Computed values

According to r2SCAN meta-GGA, O bound to the Si vacancy in Ti3SiC2 [P63/mmc] (O coordinated by 3 Ti) has a shortest O-Ti interatomic distance of 1.97 angstrom and an O offset from the closest perfect-lattice Si position (a vacancy) of 0.96 angstrom.